Crystal & Space group & System & Functional & Remark & Energy of substitution [eV] \\
\hline
PtTe$_2$ & P$\bar{3}$m1 & selenium substitutional on tellurium, 1 in 18 & MACE-MPA-0 (machine-learned potential) & doubtful: it includes the strain energy of another functional's geometry & 0.18 \\
LiOsO3 & R-3c & Bi substituting for Os, 1 in 8 & DFT-PBE & doubtful & 0.80 \\
HfTiSi$_2$ & R$\bar{3}$m & niobium substitutional on titanium, 1 in 8 & DFT-PBE & doubtful: it includes the strain energy of another functional's geometry & 0.34 \\
TiMoP$_2$ & Imm2 & sulfur substitutional on phosphorus (next to 4 Mo and 2 Ti), 1 in 18 & PET-OMat-S (machine-learned potential) & - & -0.04 \\
Mg6CdZnO8 & P4/mmm & N substituting for O (next to 6 Mg), 1 in 16 & DFT-PBEsol & - & 5.41 \\
Mo$_4$S$_5$Te$_3$ & P3m1 & selenium substitutional on sulfur (site 1 of 5), 1 in 20 & DFT-r2SCAN & doubtful: it includes the strain energy of another functional's geometry & 0.23 \\
Cu$_2$InGaSe$_4$ & I$\bar{4}$ & cadmium substitutional on gallium, 1 in 4 & PBE+D3(BJ) & doubtful: it includes the strain energy of another functional's geometry & 0.50 \\
TaMoN & P4/nmm & phosphorus substitutional on nitrogen, 1 in 8 & DFT (LDA) & doubtful: it includes the strain energy of another functional's geometry & 4.54 \\